Calculated properties

- RuCo2Ni2Si10 in I4/mmm, Sn substituting for Si (next to 2 Co, 2 Ni and 6 Si), 5% Sn: DFT-r2SCAN (remark: doubtful: the cells may differ in a second way, such as a distortion that only some of them made, so their differences needn't come from the stated change) D(E) averaged from about 0.4 eV below to about 0.4 eV above E<sub>F</sub> 0.280 states/eV per atom
- monoclinic Sc<sub>6</sub>SbSe<sub>5</sub> (010) surface in C2/m, 5.8-Å-thick slab: DFT-PBEsol surface formation energy 1.00 J/m²
- orthorhombic Sr<sub>2</sub>Si<sub>3</sub> in Cmcm: DFT-r2SCAN a 4.775 angstrom, b lattice parameter 25.68 angstrom, unit-cell parameter c 4.015 angstrom, density 3.501 g/cm3, average distance from each atom to its closest neighbor 2.746 angstrom, mean Sr–neighbor distance (7 nearest neighbors) 3.291 angstrom [lab value: Sr2Si3 (phase not stated): density 3.197 g/cm³ (X-ray)]
- tetragonal NaLiSeO<sub>4</sub> (100) surface in I-4, 10.5-Å-thick slab: DFT-HSE06 average distance from each atom to its closest neighbor 1.771 angstrom, extent of the slab's atomic coordinates along the surface normal 9.802 angstrom, shortest nearest-neighbor distance 1.621 angstrom
- monoclinic BaCaZn (010) surface in C2/m, 8.8-Å-thick slab: DFT-HSE06 computed E<sub>g</sub> 0.00 eV
- tetragonal Zn<sub>3</sub>GeSb<sub>4</sub> in I-42m, neutral V<sub>Zn</sub> (site 1 of 2), cell size N<sub>atoms</sub> = 32: DFT (LDA) D(E) averaged from about 0.4 eV below to about 0.4 eV above E<sub>F</sub> 0.474 states/eV per atom
- monoclinic Sr<sub>2</sub>AuZn<sub>5</sub> in P2<sub>1</sub>/m, Li<sub>Au</sub>, substituted fraction x = 1/4: DFT-HSE06 D(E) averaged from about 0.4 eV below to about 0.4 eV above E<sub>F</sub> 0.448 states/eV per atom
- delafossite copper indium oxide, Na<sub>Cu</sub>, substituted fraction x = 1/13: DD-r²SCANH computed largest energy gap near the Fermi level 2.357 eV, computed energy separation between the highest filled and lowest empty states 2.357 eV
- rhombohedral ordered Cd<sub>0.25</sub>Zn<sub>0.75</sub>O in R-3m, neutral V<sub>Zn</sub> (site 1 of 2), cell size N<sub>atoms</sub> = 32: DFT-PBEsol total magnetization of the cell 1.973 Bohr magnetons, largest single-site spin moment (m<sub>max</sub>) 0.151 Bohr magnetons
- monoclinic ordered Mg<sub>0.5</sub>Hg<sub>0.5</sub>Se in P2<sub>1</sub>/m, neutral Hg<sub>i</sub>, 32-atom supercell, elemental reference states: DFT-r2SCAN ΔE<sub>f</sub> 2.06 eV
- Rb3Li2I5 in Immm, (010) surface, 9.1 Å film: DFT-r2SCAN EA 1.63 eV
- monoclinic Ga<sub>2</sub>AlBAs<sub>4</sub> (010) surface in Cm, 3.8-Å-thick slab: PET-OMat-S (machine-learned potential) surface formation energy 0.45 J/m²
- LaRhAl<sub>2</sub>, (001) thin film, ~11 Å thick, indexed on the ordered crystal's axes, outermost Al replaced by Ga: DFT-PBEsol computed E<sub>g</sub> 0.00 eV
- cubic Ti<sub>6</sub>Al<sub>2</sub>C (111) surface in Fm-3m, 18.9-Å-thick slab: DFT-r2SCAN D(E) averaged from about 0.2 eV below to about 0.2 eV above E<sub>F</sub> 0.855 states/eV per atom, DOS spin polarization near E<sub>F</sub> -40.54 %, largest single-site spin moment (m<sub>max</sub>) 0.802 Bohr magnetons
- cubic NiBi<sub>2</sub> (110) surface in Pa-3, 9.2-Å-thick slab: DFT-HSE06 computed E<sub>g</sub> 0.00 eV
- tistarite (dititanium trioxide): MACE-MPA-0 (machine-learned potential) C<sub>44</sub> 61.14 GPa, polycrystalline Poisson's ratio ν (Hill average) 0.392, longitudinal sound velocity v<sub>l</sub> (polycrystalline) 7.779 km/s, polycrystalline shear wave velocity 3.284 km/s, Θ<sub>D</sub> (elastic) 503.9 K [lab value: Poisson's ratio 0.302 (α-Al2O3 type, 296 K, Hill average of single-crystal constants, ultrasonic pulse), longitudinal speed of sound 8.535 km/s (α-Al2O3 type, 296 K, Hill average of single-crystal constants, ultrasonic pulse), transverse speed of sound 4.543 km/s (α-Al2O3 type, 296 K, Hill average of single-crystal constants, ultrasonic pulse), Debye temperature 691.7 K (α-Al2O3 type (trigonal), single crystal, 296 K, from elastic constants, from Hill average moduli, ultrasonic pulse)]
- BaTiS4 in C2/c: r²SCAN0 computed largest energy gap near the Fermi level 3.239 eV, computed energy separation between the highest filled and lowest empty states 3.239 eV
- tetragonal ordered Mg<sub>0.5</sub>Hg<sub>0.5</sub>Te (110) surface in I-42d, 9.1-Å-thick slab: PET-OMAD-S (machine-learned potential) surface formation energy 0.24 J/m²
- MnCo2Ga8 in Cmmm, (110) surface, 12.8 Å film: DFT-r2SCAN net spin moment 0.30 μB/atom
- FePd6Cu2 in Fmmm: EAM (force field) G<sub>H</sub> 49.20 GPa, VRH-averaged elastic modulus E 134.7 GPa, polycrystalline Poisson's ratio ν (Hill average) 0.369, longitudinal sound velocity v<sub>l</sub> (polycrystalline) 4.660 km/s, polycrystalline shear wave velocity 2.122 km/s, Θ<sub>D</sub> (elastic) 296.4 K
- monoclinic Ca<sub>5</sub>MnP<sub>4</sub> in Cm: r²SCAN+rVV10 (remark: not the ground state) net spin moment 0.50 μB/atom
- fluorite-type platinum dialuminide, Mg<sub>Pt</sub>, substituted fraction x = 1/8: HSEsol D(E) averaged from about 0.4 eV below to about 0.4 eV above E<sub>F</sub> 0.339 states/eV per atom
- hexagonal Mn<sub>3</sub>Cu<sub>4</sub>Ge<sub>2</sub> in P-62m: DFT-PBEsol (remark: without LO-TO splitting) highest Γ-point phonon frequency 260 1/cm
- diarsenic triselenide, Br<sub>Se</sub> (3-fold site) in a sheet, substituted fraction x = 1/27: mBEEF (remark: doubtful: it includes the strain energy of another functional's geometry) substitutional energy -0.22 eV